Computed values

compound & case & method & Si-F distance at the transition state (a bond that the reaction forms) [Å] & O-H distance at the transition state (a bond that the reaction forms) [Å] & fluorine–hydrogen separation in the transition state for the bond that breaks [Å] & silicon–oxygen separation in the transition state for the bond that breaks [Å] & lower limit of the transition-state imaginary vibrational frequency [cm^-1] \\
\hline
OH-terminated α-quartz SiO₂(0001) (geminal silanols, 9.7 OH/nm²) & etch step (*O)SiCl3 + HF(g) → *OH + SiCl3F(g) (HF breaking the last Si-O back bond; once the site has reacted with 1 HCl), in-plane cell area of 1.44 nm² & r2SCAN+rVV10 & 1.89 & 1.27 & 1.13 & 1.75 & 789 \\